- Mo3VS6Se2 [No. 8], neutral vanadium interstitial, 24-atom cell, from the pure elements: r²SCAN+D3(BJ) (remark: doubtful: the cells may differ in a second way, such as a distortion that only some of them made, so their differences needn't come from the stated change) energy of formation -1.34 eV
- NaHgSe(010) surface [No. 12], 8.0 Å film: r2SCAN valence band maximum below the vacuum level 5.14 eV
- In2Ga3AsSb4 [Imm2], (100) surface, 8.7 Å film: HSE03 calculated E_gap 1.01 eV
- NaCdSbS3(001) surface [No. 15], 16.5 Å film: LAK valence band maximum below the vacuum level 5.14 eV
- CsBH4(001) surface [No. 216], 10.8 Å film: PBEsol γ_surf 0.09 J m-2
- AgCoCl3 [No. 36], two-dimensional (2D) nanosheet, 1 layer: r²SCAN+rVV10 (remark: not the ground state) valence band maximum below the vacuum level 6.65 eV
- YIrZn4 [F-43m], neutral Ir vacancy, 24-atom cell: PBEsol largest on-site spin moment 0.052 μ_B
- CdZn4SSe4 [No. 119]: PBEsol (remark: without LO-TO splitting) highest-frequency Γ mode without LO–TO splitting 292 cm-1
- Hf7ZrV6Fe6W4 [No. 160]: r2SCAN N(E) within ~0.4 eV of EF 0.977 states/eV per atom, spin polarization ratio near the Fermi energy 16.20 %, largest on-site spin moment 2.389 μ_B, alloy formation enthalpy from the R-3m parent compounds Zr4V3Fe3W2 and Hf4V3Fe3W2 -0.471 meV per atom
- Ca4AuSnN2(110) surface [No. 38], 5.7 Å film: LDA electron affinity (EA) 1.97 eV
- Ga7AlP7As [No. 8], neutral Va_P center (site 6 of 7), 32-atom cell, from the pure elements: HSE06 (remark: doubtful: it includes the strain energy of another functional's geometry) energy of formation 3.62 eV
- La3AlS6 [No. 146]: HSE06 G_VRH 22.70 GPa, E_VRH 60.76 GPa, alloy formation enthalpy from the R-3c parent compounds La2S3 and Al2S3 79.39 meV per atom, VRH Poisson's ratio 0.338, longitudinal wave speed cL in a polycrystal 4.727 km/s, transverse acoustic velocity vT in polycrystalline form 2.338 km/s
- AgAl [No. 123]: HSE06 N(E) within ~0.2 eV of EF 0.308 states/eV per atom
- PtAgO2(110) surface [No. 12], 8.8 Å film: HISS calculated E_gap 0.87 eV
- BaAg2Ga3 [No. 191]: HSE06 N(E) within ~0.4 eV of EF 0.339 states/eV per atom, G_VRH 31.04 GPa, E_VRH 78.70 GPa, elastic tensor component C11 87.44 GPa, elastic tensor component C12 38.25 GPa, elastic tensor component C13 35.66 GPa
- BaSr2Mn2Si4O14 [C2]: r2SCAN largest on-site spin moment 3.739 μ_B